Compound, Symmetry, System, Functional, Remark, ΔE_sub [eV]
Pt4Cu3, R3, "Au substituting for Pt (site 1 of 2), 1 in 16", DFT (PBEsol), -, 0.30
Au2KRb3Sb2, "Pm, No. 6", "Na(Rb) center (site 1 of 3), 1 in every 12 substituted", DFT (PBEsol), -, 0.31
VAg3SSe3, "R3m, No. 160", "P(S) center, 1 in every 4 substituted", r2SCAN meta-GGA, doubtful, 1.46
Sc5CoZn4, P4/mmm, "Hg substituting for Zn (8-fold site), 1 in 16", r2SCAN meta-GGA, -, -0.13
Al2Ag3La, "P6/mmm, No. 191", "Si(Al) center, 1 in every 12 substituted", DFT (PBEsol), -, 0.31
ZnHgCd2Te4, "R3m, No. 160", "Ga(Hg) center, 1 in every 4 substituted", DFT (PBEsol), -, 0.27
Ag2CO3, P-6, "B substituting for C (site 1 of 3), 1 in 6", r2SCAN meta-GGA, doubtful, -2.03
AlAg4Mg3, "I4/mmm, No. 139", "Ca(Mg) center (14-fold site), 1 in every 15 substituted", PET-MAD-S 1.6 (machine-learned potential), -, 0.37
Zr3Ir4, R-3, "Pd substituting for Ir (14-fold site), 1 in 16", BEEF-vdW, -, -0.28
Y3ZrRh4, P4/mmm, "Hf substituting for Y (14-fold site), 1 in 12", HSE06 hybrid DFT, -, 0.14
WCrMn4, F-43m, "Re substituting for W, 1 in 4", TM, doubtful: it includes the strain energy of another functional's geometry, -0.29
delafossite CuInO2, R-3m, "Bi substituting for Cu, 1 in 7", r2SCAN meta-GGA, -, 1.17